Calculated properties

r2SCAN+rVV10 gives Sb$_{4}$As$_{3}$Se in No. 6 a plasma frequency of 4.56 eV, a rms Fermi velocity of 7.47 ×10⁵ m/s, a resistivity times mean free path of 19.5 ×10⁻¹⁶ Ω m², a lowest plasma frequency of 3.16 eV, a highest plasma frequency of 5.77 eV and a resistivity times mean free path along best axis of 13.2 ×10⁻¹⁶ Ω m². r2SCAN predicts that Ir$_{3}$Ga$_{2}$Al in No. 123 has an electrons per atom (filled shells, Ir 5d) of 8.1, a band centre from the Fermi level (filled shells, Ir 5d) of -3.99 eV, an electrons per atom (filled shells, Ga 4s) of 1.0, a band centre from the Fermi level (filled shells, Ga 4s) of -9.01 eV, an electrons per atom (filled shells, Ga 4p) of 2.2 and a band centre from the Fermi level (filled shells, Ga 4p) of -5.86 eV. r2SCAN+U+rVV10 predicts that Cs$_{4}$CaMn$_{3}$Cl$_{12}$ in No. 229 has a Neel temperature of 52 K, a mean field temperature of 84 K, a Curie Weiss temperature of -92 K, a magnon bandwidth of 8.7 meV and a fastest magnon speed of 3.9 km/s. r2SCAN gives Fe$_{2}$RhPd$_{2}$ in No. 12 a volume of 13.8 Å³ per atom. r2SCAN+SOC gives RbSnSb in No. 160 a valence spin splitting of 70 meV, a valence spin splitting coefficient α of 1.1 eV Å, a conduction spin splitting of 0.00 meV and a conduction spin splitting coefficient α of 0.43 eV Å. r2SCAN+rVV10 gives RbHg3Br7 in C2/m a mean electron effective mass of 0.41 electron masses. r2SCAN gives CaSc4In5 in P4/mmm a resistivity times mean free path along worst axis of 46.8 ×10⁻¹⁶ Ω m² and a spin polarisation of current of -22 %. r2SCAN gives x-Ca2SiO4 in P21/c a distance to the next valence band of 0.00 eV. r2SCAN predicts that Rh2CuZn in P4/mmm has a width of hyperbolic range of 0.00 eV and a mean interband ε2 from 800 to 2500 nm of 36. r2SCAN predicts that LiTlSnS$_{2}$ in No. 12 has a r2SCAN gap without the coupling of 0.75 eV. r2SCAN gives YCdIn in No. 186 an absorption of a small sphere in water (400 to 700 nm) of 14 μm²/μm³ and an absorption of a small sphere in water (700 to 1350 nm) of 3.1 μm²/μm³. r2SCAN+rVV10 predicts that Rb$_{3}$Ag$_{3}$MgBr$_{8}$ in No. 166 has an electron mass (in the ab plane) of 0.32 m_e and an electron mass (along c) of 0.35 m_e. r2SCAN predicts that Rb$_{2}$Cr$_{2}$UO$_{10}$ in No. 2 has a mean Bader basin volume (Rb) of 27.0 Å³, a mean Bader basin volume (Cr) of 7.3 Å³, a mean Bader basin volume (U) of 14.4 Å³ and a mean Bader basin volume (O) of 17.9 Å³. r2SCAN predicts that MnCo$_{8}$ in No. 139 has a mean Bader basin volume (Mn) of 10.7 Å³ and a mean Bader basin volume (Co) of 11.2 Å³. r2SCAN+rVV10 gives BaCu$_{2}$InSe$_{4}$ in No. 121 a volume of 24.9 Å³ per atom. r2SCAN gives La$_{3}$NiSn$_{3}$Ge$_{2}$ in No. 189 a wavelength (dip in reflectance) of 520 nm and a reflectance (dip in reflectance) of 52 %. r2SCAN gives La$_{3}$Rh$_{2}$Pt$_{2}$Ge$_{4}$ in No. 71 an elastic constant (C44) of 46.0 GPa, an elastic constant (C55) of 46.7 GPa and an elastic constant (C66) of 57.2 GPa. r2SCAN+rVV10 predicts that CaLa3P4 in Pm-3m has a bulk modulus of 71 GPa. r2SCAN+rVV10 predicts that Ba4OSe2S in Imma has a mean Bader basin volume (Ba) of 27.7 Å³, a mean Bader basin volume (O) of 22.8 Å³, a mean Bader basin volume (Se) of 40.6 Å³ and a mean Bader basin volume (S) of 34.6 Å³. r2SCAN predicts that Ni$_{2}$Rh in No. 63 has a states at the Fermi level of 0.84 per eV per atom. r2SCAN predicts that LaPtCu4 in P-6m2 has an absorption of a small sphere in water (400 to 700 nm) of 21 μm²/μm³ and an absorption of a small sphere in water (700 to 1350 nm) of 5.1 μm²/μm³. r2SCAN gives Mn$_{2}$FePd$_{8}$ in No. 12 a plasma frequency of 2.84 eV, a rms Fermi velocity of 3.35 ×10⁵ m/s, a resistivity times mean free path of 22.7 ×10⁻¹⁶ Ω m², a lowest plasma frequency of 2.68 eV, a highest plasma frequency of 3.05 eV and a resistivity times mean free path along best axis of 20.1 ×10⁻¹⁶ Ω m². HSE06 gives Y2MnHfO6 in P21/c a computed band gap of 4.63 eV. r2SCAN+rVV10 gives NH$_{4}$NiMoSe$_{4}$ in No. 1 a volume of 16.9 Å³ per atom. r2SCAN gives Mn$_{2}$FeNi$_{9}$ in No. 123 a nearest neighbours (Fe–Ni) of 2.47 Å, a nearest neighbours (Ni–Ni) of 2.47 Å and a nearest neighbours (Mn–Ni) of 2.50 Å. r2SCAN+rVV10 gives La$_{2}$SnSb in No. 63 a volume of 33.5 Å³ per atom. r2SCAN gives Sr$_{2}$CaRh$_{2}$ in No. 71 a shear modulus of 19.5 GPa, a Young's modulus of 50.7 GPa, a Poisson ratio of 0.30, a density of 5.24 g/cm³, a hydrostatic bulk modulus of 40.2 GPa and a universal anisotropy index of 0.96. r2SCAN predicts that BaCaLa$_{2}$Ni in No. 123 has a plasma frequency of 2.53 eV, a rms Fermi velocity of 3.41 ×10⁵ m/s, a resistivity times mean free path of 27.4 ×10⁻¹⁶ Ω m², a lowest plasma frequency of 2.18 eV, a highest plasma frequency of 2.68 eV and a resistivity times mean free path along best axis of 24.5 ×10⁻¹⁶ Ω m². r2SCAN+rVV10 predicts that C$_{12}$H$_{11}$N$_{2}$O$_{8}$V in No. 11 has a mean Bader charge (N) of -1.39 e, a mean Bader charge (H) of 0.31 e, a mean Bader charge (V) of 2.22 e, a mean Bader charge (C) of 0.52 e and a mean Bader charge (O) of -1.14 e. HSE06 gives K3La(BO3)2 in Pnnm a computed least direct gap of 4.69 eV and a computed band gap with spin-orbit coupling of 4.69 eV. r2SCAN predicts that MgTa$_{3}$B$_{8}$ in No. 191 has a nearest neighbours (B–B) of 1.77 Å, a nearest neighbours (Ta–B) of 2.40 Å and a nearest neighbours (Mg–B) of 2.52 Å. r2SCAN+rVV10 gives CeHg$_{3}$Se$_{2}$F$_{6}$ in No. 12 a formation energy of -2.23 eV per atom.